TaW2 (Cmcm, no. 63)
functional: r2SCAN
frequency of the lowest Γ-point optical mode (negative values denote imaginary frequencies): 123.1 cm-1

TiPdS2 (R-3m, no. 166)
functional: PET-OMat-S (machine-learned potential)
frequency of the lowest Γ-point optical mode (negative values denote imaginary frequencies): 72.64 cm-1